CdMg3STe3 in Pmm2
functional: MACE-MPA-0 (machine-learned potential)
volume per atom: 32 Å³/atom

PbSi₃C₃Sn in R3m, no. 160, 2D form, 1-layer
functional: rev-vdW-DF2
calculated band gap Eg: 0.0 eV

PdSb2 in Pa-3, (001) surface, 9.7 Å film
functional: PBEsol
DOS near EF (about ±0.2 eV): 0.438 states/eV per atom

Cs₃P₂BrCl₈ in C2/m, no. 12
functional: PBEsol
remark: doubtful
conduction-band effective mass: 0.59 m_0

InGaNAs(112̄0) surface in R3m, no. 160, film 5.4 angstroms in thickness
functional: PBEsol
surface energy: 0.3 J/m^2

ordered Sn₀.₅Ge₀.₅Se₂ in P2/m, no. 10, 2D form, 2L
functional: optB86b-vdW
remark: doubtful
E_vac − EF: 5.8 eV

tetragonal strontium molybdate(VI)
functional: PBEsol
calculated band gap Eg: 3.7 eV

MgZn4Te5 in R3m, (11-20) surface, 8.7 Å film
functional: PBEsol
conduction band minimum below the vacuum level: 3.4 eV